NbTi3O8 in C2/m, +2.4% biaxial strain in the (001) plane by r2SCAN → magnetization M 0.1 μB/atom
CuGaCr$_2$Se$_6$ in R3, rhombohedral, +0.5% uniaxial strain along [0001] by HSEsol → magnetization M 0.5 μB/atom
cubic PrO$_2$, at 12 GPa by PBEsol → magnetization M 0.3 μB/atom
Fe$_9$Pt$_2$Pd in P4/mmm, tetragonal, +1.5% biaxial strain in the (100) plane by PBE → magnetization M 2.1 μB/atom
Li$_{14}$Mn$_2$O$_9$ in P$\bar{3}$, trigonal by PBE+U → magnetization M 0.4 μB/atom
CaEuTi2O6 in I-42m by LDA → magnetization M 0.7 μB/atom
PbSrCrBiSe$_6$ in F$\bar{4}$3m, cubic by AM05 → magnetization M 0.2 μB/atom
Ge$_2$V$_2$Te$_5$ in P$\bar{3}$m1, trigonal by HSE06 → magnetization M 0.5 μB/atom